Computed values

compound, space group, case, method, remark, top optical phonon [cm⁻¹]
tetragonal RbAgCuBr4, I-4m2, -, PET-OMat-S (machine-learned potential), without LO-TO splitting, 193
HgZnSSe, P3m1, +0.8% biaxial strain in the (0001) plane, Stillinger-Weber (force field), without LO-TO splitting, 418
rhombohedral InBPSb, R3m, at 6 gigapascals, DFT-r2SCAN, without LO-TO splitting, 722
orthorhombic SiWO4, Cmmm, -, RPBE, without LO-TO splitting, 842
rock-salt ScP, Fm-3m, at 16 GPa, DFT-PBE, without LO-TO splitting, 384
tetragonal Sc2InN3, I4/mmm, -, DFT (LDA), without LO-TO splitting, 583
monoclinic MgHfTa2O8, P2, -, DFT-PBEsol, without LO-TO splitting, 839
TlBiS2, R-3m, -, DFT (LDA), without LO-TO splitting, 241